Computed values

Crystal; System; Functional; Initial-state Bader charge of Hf (no core hole) [e]; Final-state Bader charge of Hf, including the core-hole charge [e]; Spread of the Hf 4f7/2 initial-state shifts across like atoms (highest minus lowest) [eV]
HfO₂(1̄11) (monoclinic, hydroxylated, 2.3 terminal OH nm⁻² + 2.3 bridging OH nm⁻²); "surface Hf atom (bonded to 6 O, and to N of the adsorbate; 1.5 Å below the adsorbate-free surface's top heavy atom; one of 2 alike) beside intact adsorbed SiH2(NHtBu)2, adsorption density 0.76 nm⁻²"; r2SCAN on r2SCAN+rVV10 geometries; 2.64; 2.76; 0.28